Calculated properties

aqueous [CdF(OH)(H2O)3] (distorted trigonal bipyramidal, singlet) was studied in B3LYP-D4/C-PCM with no outer waters (remark: a structure keeps a stray imaginary mode), where its Cd–F bond length equals 2.117 Å, its Cd–O(hydroxo) bond length equals 2.119 Å, its r_min(Cd–O_water) equals 2.391 Å and its max. cadmium–water bond length r(Cd–Ow) equals 2.448 Å.